Calculated properties

Crystal & System & Functional & Remark & Result \\
\hline
interstitially incorporated K in amorphous Ru$_{37}$Ta$_{37}$N$_{26}$ & geometry-optimized from the largest cavities, site average & RPBE on r2SCAN geometries & the same calculation in r2SCAN missed its lab check; a learned potential made the glass; other atoms move most in some hops; single hops understate the barrier to diffusion & smallest single-jump activation barrier 2.17 eV; dissolution energy at the saddle point of the lowest-barrier hop, relative to bulk K 5.11 eV \\
interstitially incorporated Zn in amorphous Ru$_{80}$P$_{20}$ & geometry-optimized from the largest cavities, site average & r2SCAN & this method missed its lab check; a learned potential made the glass; some hops end in hardly any well; single hops understate the barrier to diffusion & smallest single-jump activation barrier 1.28 eV \\
interstitially incorporated Zn in amorphous Ru$_{37}$Ta$_{37}$N$_{26}$ & geometry-optimized from the largest cavities, site average & r2SCAN & this method missed its lab check; a learned potential made the glass; single hops understate the barrier to diffusion & smallest single-jump activation barrier 0.99 eV; dissolution energy at the saddle point of the lowest-barrier hop, relative to bulk Zn 2.16 eV \\
interstitially incorporated V in amorphous Ni$_{50}$Zr$_{50}$ & geometry-optimized from the largest cavities, site average & RPBE on r2SCAN geometries & the same calculation in r2SCAN missed its lab check; a learned potential made the glass; single hops understate the barrier to diffusion & smallest single-jump activation barrier 0.82 eV \\
interstitially incorporated Bi in amorphous TaB$_{2}$ & geometry-optimized from the largest cavities, site average & PBEsol on r2SCAN geometries & the same calculation in r2SCAN missed its lab check; a learned potential made the glass; other atoms move most in some hops; single hops understate the barrier to diffusion & smallest single-jump activation barrier 4.12 eV; dissolution energy at the saddle point of the lowest-barrier hop, relative to bulk Bi 8.68 eV \\
interstitially incorporated Li in amorphous Ru$_{80}$P$_{20}$ & geometry-optimized from the largest cavities, site average & r2SCAN & this method missed its lab check; a learned potential made the glass; single hops understate the barrier to diffusion & smallest single-jump activation barrier 1.24 eV \\
interstitially incorporated Ta in amorphous Ru$_{80}$P$_{20}$ & geometry-optimized from the largest cavities, site average & r2SCAN & this method missed its lab check; a learned potential made the glass; other atoms move most in some hops; single hops understate the barrier to diffusion & smallest single-jump activation barrier 1.35 eV \\
interstitially incorporated Mg in amorphous TaN & geometry-optimized from the largest cavities, site average & r2SCAN & this method missed its lab check; a learned potential made the glass; some hops end in hardly any well; single hops understate the barrier to diffusion & smallest single-jump activation barrier 1.81 eV \\